First-principles data

orthorhombic ordered Si0.5Ge0.5 [Pmm2, #25], Sb_Ge defect (site 3 of 4), site fraction 1/12 by PBE (remark: doubtful: it includes the strain energy of another functional's geometry) => substitution energy E_sub 0.9 eV
rutile GeO2 [P42/mnm], N substituting for O, 1 in 16 by LDA (remark: doubtful: it includes the strain energy of another functional's geometry) => substitution energy E_sub 4.6 eV